Computed values

- 4H-SiC (P63mc), F on C's site next to Ga on Si's site, in its lowest form at each charge: HSE (remark: not checked against measurements) charge-state +2 relaxation volume, Fermi level pinned to the valence band edge 7.3 Å^3, relaxation volume (charge state +2, electron reservoir at the CBM) 8.0 Å^3, formation energy shift per percent of tensile biaxial (001) strain, q = +2, at EF = EV -233 meV/%, rate of change of the formation energy with uniaxial-stress tensile strain along [100], q = +2, Fermi energy at the valence band edge, lowest value over orientations -93 meV/%, max. dE_f/dε over orientations (uniaxial stress ∥ [100], tensile ε > 0, q = +2, EF = E_VBM) -90 meV/%